tetragonal Cu<sub>3</sub>VO<sub>4</sub> (space group I-42m, tetragonal) | an independent-particle absorption spectrum (r2SCAN+U) | limiting solar efficiency of a film 100 nm thick: 15.7 %
tetragonal Lu<sub>2</sub>CuO<sub>4</sub> (space group I4/mmm, tetragonal) | an independent-particle absorption spectrum (r2SCAN+U) | limiting solar efficiency of a film 100 nm thick: 10.1 %